Computed values

We ran PBEsol+DMFT on C4H12CuN2O4 [#14] (at 1 GPa) and found that its maximum long-time d-shell magnetic moment in the paramagnetic phase is 0.803 μB and its instantaneous d-shell moment (maximum over sites) is 0.909 μB.
When half-Heusler TiPtSn [#216] is calculated with PBEsol+DMFT, the maximum long-time d-shell magnetic moment in the paramagnetic phase is 0.041 μB and the instantaneous d-shell moment (maximum over sites) is 1.600 μB.
When K2PbMnV2O8 [#164] (on the lattice of K2BaMnV2O8) is calculated with PBEsol+DMFT, the maximum long-time d-shell magnetic moment in the paramagnetic phase is 4.816 μB and the instantaneous d-shell moment (maximum over sites) is 4.835 μB.
We ran PBEsol+DMFT on FeCo2Ir2ZnGa2 [#115] and found that its maximum long-time d-shell magnetic moment in the paramagnetic phase is 2.712 μB and its instantaneous d-shell moment (maximum over sites) is 2.891 μB.
We ran PBEsol+DMFT on Co5Si [#164] and found that its maximum long-time d-shell magnetic moment in the paramagnetic phase is 1.415 μB, its instantaneous d-shell moment (maximum over sites) is 1.796 μB and its quasiparticle mass enhancement 1/Z is 2.882.
When PdPt4Ni3 [#139] (+0.5% biaxial strain in the (110) plane) is calculated with PBEsol+DMFT, the maximum long-time d-shell magnetic moment in the paramagnetic phase is 0.411 μB, the instantaneous d-shell moment (maximum over sites) is 1.073 μB and the quasiparticle mass enhancement 1/Z is 1.581.
We ran PBEsol+DMFT on Fe4Pt3Mn [#47] and found that its maximum long-time d-shell magnetic moment in the paramagnetic phase is 3.297 μB and its instantaneous d-shell moment (maximum over sites) is 3.532 μB.
When Mo3Pt2Cu3 [#155] is calculated with PBEsol+DMFT, the maximum long-time d-shell magnetic moment in the paramagnetic phase is 0.131 μB, the instantaneous d-shell moment (maximum over sites) is 1.788 μB and the quasiparticle mass enhancement 1/Z is 1.103.